Computed values

compound; system; functional; remark; result
α-cristobalite SiO2(101) with 4.9 single silanols per nm²; "band of the O-C stretch of CH bonded to two C and O (mixed with the Si-O stretch of OH bonded to Si; the lower in wavenumber of 2 such; one mode per cell) at the reacting site after the step O-SiMe3* + [AlMe2(OiPr)]2 → O-Al2Me3(OiPr)2* + SiMe4 (earlier: SiMe3(NMe2) binds at O-H and loses NMe2 as HNMe2), 1.6 nm² cell"; DFT-PBEsol; "such values missed their lab check in r2SCAN+rVV10; the product may have lower forms"; harmonic frequency 953 1/cm
additional iridium atom in the amorphous ZrSiO4 matrix; charge state 0, averaged over cells; DFT-r2SCAN; a learned potential made the glass; "Bader charge on the iridium (Ir) atom before migration 0.19 e; M_tot at the migration IS 1 Bohr magnetons; Ir nearest-neighbor distance before migration 1.99 angstrom; host strain energy at the start of the migration path 1.86 eV"
a shorted capacitor of polar (Pca21) Hf0.5Zr0.5O2 (001) between O-ended RuO2(100) electrodes; 8 cation planes thick, ordered alloy, rutile RuO2 strained to fit the film, abrupt single-domain model, polarization counted from cubic fluorite, with 1 O added for each outermost cation at its top interface, polarized toward the top interface; PBEsol on r²SCAN+rVV10 geometries; "not checked against measurements; carriers spilled into the film in r2SCAN+rVV10, so barriers and fields reflect a pinned band edge, not the interface; sensitive to spin in the reference capacitor; the reference film became distorted at an interface"; top-contact Schottky barrier for electrons minus that of the stoichiometric contact 2.79 eV
surface-fluorinated β-Ga2O3(010), 11.6 F nm⁻²; ligand transfer F* + Si(CH3)3(NMe2) → NMe2* + SiF(CH3)3, which hands NMe2 to a top Ga atom (originally bonded to 3 F and 2 O), 1.37 nm² slab cell; r²SCAN+rVV10; the surface is metastable, as it has a lower form; bond length of the newly formed N–Ga bond in the product state 2.06 angstrom